Calculated properties

r²SCAN+rVV10 run on bare W(110) surface, reaction CH3O3S* → CH3O2S* + O* at a full inhibitor layer of methanesulfonic acid (bound by MeSO3H → CH3SO3* + ½ H2; 6.1 per nm²), slab cell with a surface area of 1.48 nm² finished: QTAIM charge of the reacting W atom at the transition state = 0.34 e, QTAIM charge of the reacting S atom at the transition state = 2.38 e, QTAIM charge of the reacting O atom at the transition state = -0.92 e